First-principles data

Y<sub>2</sub>Mg<sub>3</sub> (P4/mmm, tetragonal) by PBEsol → mean density of states in a window of roughly ±0.2 eV centred on E<sub>F</sub> 0.830 states/eV per atom, Voigt–Reuss–Hill shear modulus 26.58 GPa, Hill-averaged Young's modulus 66.18 GPa, C<sub>11</sub> 59.22 GPa, C<sub>12</sub> 35.90 GPa, C<sub>13</sub> 33.85 GPa
Zr2Ni3CuGa2 (P3m1) by HSE06 → mean density of states in a window of roughly ±0.2 eV centred on E<sub>F</sub> 0.306 states/eV per atom
Sc<sub>2</sub>YTe<sub>4</sub> (C2/m, monoclinic) by r2SCAN+SOC → mean density of states in a window of roughly ±0.2 eV centred on E<sub>F</sub> 0.505 states/eV per atom
Ag<sub>2</sub>Mg<sub>5</sub>Ca (Immm, orthorhombic), (100) facet, 9.0 Å thin film by PBEsol → mean density of states in a window of roughly ±0.2 eV centred on E<sub>F</sub> 0.636 states/eV per atom
ZrLaSi (P4/nmm, tetragonal), (100) facet, 6.4 Å thin film by HSE06 → mean density of states in a window of roughly ±0.2 eV centred on E<sub>F</sub> 0.749 states/eV per atom
Sc<sub>2</sub>SbTe (P6<sub>3</sub>/mmc, hexagonal), (11-20) facet, 10.2 Å thin film by HSE12s → mean density of states in a window of roughly ±0.2 eV centred on E<sub>F</sub> 0.460 states/eV per atom
Ni2B (Fm-3m), (311) surface, 8.7 Å film by LDA → mean density of states in a window of roughly ±0.2 eV centred on E<sub>F</sub> 0.402 states/eV per atom
Sn<sub>2</sub>Cu (Fm-3m, cubic), (111) facet, 11.1 Å thin film by r2SCAN+SOC (remark: doubtful) → mean density of states in a window of roughly ±0.2 eV centred on E<sub>F</sub> 0.470 states/eV per atom
V<sub>2</sub>TiC<sub>2</sub> (Immm, orthorhombic), (010) facet, 6.0 Å thin film by PBEsol → mean density of states in a window of roughly ±0.2 eV centred on E<sub>F</sub> 0.718 states/eV per atom
Co<sub>4</sub>LaCaGe<sub>4</sub> (P4/mmm, tetragonal), (101) facet, 11.1 Å thin film by r2SCAN → mean density of states in a window of roughly ±0.2 eV centred on E<sub>F</sub> 0.570 states/eV per atom
Zn<sub>2</sub>CuAg (I-4m2, tetragonal), (100) facet, 9.3 Å thin film by LDA (remark: doubtful) → mean density of states in a window of roughly ±0.2 eV centred on E<sub>F</sub> 0.323 states/eV per atom
AlNbCN (P3m1) by r2SCAN+SOC → mean density of states in a window of roughly ±0.2 eV centred on E<sub>F</sub> 0.628 states/eV per atom, avg. Fermi velocity v<sub>F</sub> 2.231 10⁵ m/s
ZnNi<sub>2</sub>V (P4/mmm, tetragonal) by HISS → mean density of states in a window of roughly ±0.2 eV centred on E<sub>F</sub> 0.341 states/eV per atom, avg. Fermi velocity v<sub>F</sub> 5.572 10⁵ m/s
In<sub>4</sub>AgY<sub>5</sub> (P4/mmm, tetragonal) by BLYP → mean density of states in a window of roughly ±0.2 eV centred on E<sub>F</sub> 0.734 states/eV per atom
Co2Pt3 (I4/mmm), (110) surface, 3.8 Å film by PBEsol → mean density of states in a window of roughly ±0.2 eV centred on E<sub>F</sub> 1.478 states/eV per atom, spin polarization ratio near the Fermi energy -55.22 %, largest local spin magnetic moment μ<sub>spin</sub> 2.080 μ_B
Ga<sub>2</sub>PdRu, (110)-oriented slab, ~9 Å thick by rev-vdW-DF2 → mean density of states in a window of roughly ±0.2 eV centred on E<sub>F</sub> 0.487 states/eV per atom